formula, symmetry, case, method, remark, electron affinity (EA) [eV]
ordered CuIn0.5Al0.5SSe(100), C2, 5.5 Å thick, GGA-PBEsol, -, 3.73
Ag2CdSiS2Se2(110), Fmm2, 8.5 Å thick, PBEsol+D3, -, 5.24
UPb2TeO8(001), P2_1/c, 11.9 Å thick, TASK, -, 3.59
InAl2NAs2, -, "(11-20) film, about 8 Å thick (on the ordered crystal's own axes), with Sb for the outermost As", LDA, -, 4.37
Ca2PN3(001), Cmce, 11.2 Å thick, AM05, -, 1.09
Pb4SnS4Se(010), Cm, 8.4 Å thick, GGA-PBEsol, -, 3.44
CsBr3(010), Pnma, 13.1 Å thick, HISS, -, 3.37
CsBrF6(11-20), R-3m, 8.6 Å thick, GGA-PBEsol, -, 4.58
SnGeSeTe, R3m, "(010) surface, 10.4 Å film", AM05, -, 3.96
Hf3PtS8, P2/m, "2D slab, 1-layer", r2SCAN+D3(BJ), -, 5.06
CdSnSb2, -, "(110)-oriented film, thickness ≈ 14 Å, Bi substituted for the outermost Sb", GGA-PBEsol, -, 4.25
FrLuSe2, -, "(11-20)-oriented film, approximately 8 Å thick, indexed in the unit cell of the ordered structure", HSEsol, -, 1.97
ScBiSb2Se6, Cm, "2D slab, 2-layer-thick film", LDA, doubtful, 4.75
CaAuSb, P63mc, "(11-20) surface, 7.0 Å film", rVV10, -, 4.00
Ge2Sb2SeTe4(010), Cm, 5.9 Å thick, r2SCAN+rVV10, -, 3.81
Rb2AgRhCl6(110), Fm-3m, 10.5 Å thick, HSE12s, -, 5.24